At the r²SCAN+rVV10 level, isolated Nb atom on free-standing monolayer 1H-MoS₂ containing a tilt grain boundary of misorientation angle 21.8° made of 5- and 7-membered rings with Mo-Mo homoelemental bonds (adsorbed state, relaxed) shows a Bader charge of Nb of 1.13 e, a local magnetic moment on the Nb atom from Hirshfeld partitioning of 0.00 μ_B, a net spin magnetization of 1 μ_B, a distance of closest approach between Nb and S atoms of 2.38 Å and a distance of closest approach between Nb and Mo atoms of 2.49 Å.